First-principles data

Q: What does GLLB-SC give for 2H-MoTe2?
A: The m_e* is 0.49 m_e.

Q: What does mBJ give for K2Na2H4Se3S (Cm, No. 8)?
A: The m_e* is 0.72 m_e.

Q: What does r2SCAN give for CsRb3Na2O6 (Pmm2, No. 25)?
A: The m_e* is 1.64 m_e.

Q: What does r2SCAN+D3(BJ) give for a sheet of Hf2ZrS4Te2 (C2/m) (1 layer)?
A: The m_e* is 0.45 m_e.

Task: estimate the PBEsol result for BaSrHfTiO6 (Pmm2).
Answer: m_e* 0.63 m_e

Q: What does r2SCAN give for Cs4ZnHgCl8 (Pm)?
A: The m_e* is 0.91 m_e.

Task: estimate the LDA result for a sheet of 1T-GeI2 (4 layers).
Answer: m_e* 0.20 m_e

Q: What does LAK give for ordered Hf0.5Zr0.5O2 (P21/c, No. 14)?
A: The m_e* is 0.86 m_e.